{"formula": "PtSe2", "case": "sheet", "xc": "PBEsol", "IP [eV]": 5.7}
{"formula": "Ag2SeS3Ta2O14", "sg": "Pm", "xc": "r2SCAN+D3(BJ)", "remark": "doubtful", "average electron effective mass [m_e]": 1.77}
{"formula": "VMo2", "sg": "C2/m", "case": "(001) surface, 8.7 Å film", "xc": "r2SCAN+rVV10", "calculated VBM–CBM gap [eV]": 0.0}
{"formula": "La2Ru2Al", "sg": "Immm", "case": "point defect V_Ru^{×}, 35-atom supercell", "xc": "PBEsol", "electronic density of states near the Fermi level (within about 0.4 eV) [states/eV per atom]": 0.741}
{"formula": "InGa3N2As2", "sg": "P3m1", "case": "neutral In vacancy, 32-atom cell", "xc": "r2SCAN", "average displacement of first-nearest-neighbor atoms away from the defect site [angstrom]": -0.407, "displacement d_max of the most displaced host atom [angstrom]": 0.520}
{"formula": "SrTa4O11", "sg": "P6322", "case": "vanadium at the Ta position (site 2 of 2), 1 of 8 replaced", "xc": "HSE06", "substitutional energy [eV]": 2.9}
{"formula": "ZrTa5Ru6", "sg": "P2/m", "case": "(001) surface, 6.8 Å film", "xc": "HISS", "remark": "doubtful: it includes the strain energy of another functional's geometry", "γ_surf [J m⁻²]": 2.6}
{"formula": "cotunnite HfO2", "xc": "DD-RSH-CAM", "calculated maximum gap around the Fermi energy [eV]": 5.910, "calculated HOMO-LUMO energy gap ΔEHL [eV]": 5.910, "expt.": "HfO2 (phase not stated): band gap = 5.8 eV"}
{"formula": "Cd3Hg2STe4", "sg": "P1", "xc": "SevenNet-l3i5+D3(BJ) (machine-learned potential)", "compression modulus [GPa]": 40}
{"formula": "BaPtAs2O8", "sg": "C2/m", "xc": "RS-DDH", "calculated maximum gap around the Fermi energy [eV]": 4.268, "calculated HOMO-LUMO energy gap ΔEHL [eV]": 4.268}
{"formula": "YNi2Zn", "sg": "Pmma", "xc": "r2SCAN", "a [angstrom]": 4.917, "unit-cell parameter b [angstrom]": 3.930, "cell parameter along the c axis [angstrom]": 6.582, "density [g cm⁻³]": 7.094, "mean nearest-neighbor separation [angstrom]": 2.507, "minimum atomic pair distance r_min [angstrom]": 2.439}
{"formula": "AgSn2Bi", "sg": "Cmcm", "xc": "PET-OMat-S (machine-learned potential)", "lowest optical phonon frequency at Γ (imaginary shown as negative) [cm^-1]": 19.11}
{"formula": "WMoGe4", "sg": "Cmmm", "case": "neutral Ge vacancy (next to 5 Ge, 3 Mo and 2 W), 36-atom cell, from the pure elements", "xc": "PBEsol", "energy of formation [eV]": 1.8}
{"formula": "Ti2Ru3RhAl2", "sg": "Pmm2", "xc": "r2SCAN", "a [angstrom]": 3.040, "unit-cell parameter b [angstrom]": 4.269, "cell parameter along the c axis [angstrom]": 8.536}
{"formula": "Fr2TlTaO4", "sg": "Imm2", "case": "point defect V_Tl^{×}, 32-atom supercell", "xc": "PBEsol", "remark": "doubtful: the cell isn't fully relaxed", "net spin magnetization integrated over the cell [Bohr magnetons]": 1, "largest atomic spin magnetic moment [Bohr magnetons]": 0.163}
{"formula": "LiHg2AlSe4", "sg": "I-4", "case": "Ag substituting for Hg (site 1 of 2), 1 in 10", "xc": "WC", "remark": "doubtful", "net spin magnetization integrated over the cell [Bohr magnetons]": 0.001, "largest atomic spin magnetic moment [Bohr magnetons]": 0.000}
{"formula": "LaOH", "sg": "F-43m", "case": "(110) face, 9.9-Å-thick slab", "xc": "PBEsol", "CBM depth below vacuum [eV]": 1.1}
{"formula": "Hf3Ti2C5", "sg": "Immm", "case": "neutral Hf vacancy (site 2 of 2), 30-atom cell, from the pure elements", "xc": "r2SCAN", "energy of formation [eV]": 9.9}
{"formula": "ScO2", "sg": "C2/m", "xc": "GAM", "average volume per atom [Å³ per atom]": 11}
{"formula": "Mg6Ga5N", "sg": "R-3c", "case": "point defect V_Ga^{×} (10-fold site), pure-element reservoirs, 24-atom supercell", "xc": "PET-MAD-S 1.6 (machine-learned potential)", "energy of formation [eV]": 0.8}
{"formula": "FePt2", "case": "(10-10)-cut slab, around 13 angstroms thick, outermost iron swapped out for manganese", "xc": "PBEsol", "electronic density of states near the Fermi level (within about 0.2 eV) [states/eV per atom]": 0.827, "spin polarization near the Fermi level [%]": -28.00, "largest atomic spin magnetic moment [Bohr magnetons]": 3.906}
{"formula": "Chevrel-phase Mo3Te4", "case": "point defect Cr_Mo, 1 of 12 replaced", "xc": "r2SCAN+rVV10", "calculated maximum gap around the Fermi energy [eV]": 0.658, "calculated HOMO-LUMO energy gap ΔEHL [eV]": 0.025, "expt.": "undoped Mo3Te4 (hR15, R-3): band gap = 0 eV (a metal, no gap)"}
{"formula": "VAgAl2", "sg": "P4/mmm", "case": "point defect Ag_V^{×}, pure-element reservoirs, 32-atom supercell", "xc": "HSE06", "remark": "doubtful: it includes the strain energy of another functional's geometry", "energy of formation [eV]": 1.4}
{"formula": "Ca2CuFeO3S", "sg": "P4/nmm", "case": "(100) face, 3.7-Å-thick slab", "xc": "HSE06", "largest atomic spin magnetic moment [Bohr magnetons]": 3.830}